{"compound": "Na₂ZnGe₂S₆", "space_group": "Cc, monoclinic", "system": "Pb substituting for Na (6-fold site), 1 in 8", "method": "DFT-r2SCAN", "lattice parameter a [angstrom]": 7.340, "lattice parameter b [angstrom]": 12.43, "lattice constant c [angstrom]": 11.51, "mean distance between the dopant and its 6 nearest neighbours [angstrom]": 3.041, "atomic volume change ΔΩ/Ω0 [%]": 0.606}
{"compound": "Zr₈NO₂", "system": "(10-10) thin film, about 12 Å thick (on the ordered crystal's own axes), with C for the outermost O", "method": "DFT-PBEsol", "average nearest-neighbor distance [angstrom]": 2.125, "thickness t measured between outermost atomic centres [angstrom]": 10.08, "distance from a substituent to the closest unsubstituted atom of the slab [angstrom]": 2.128}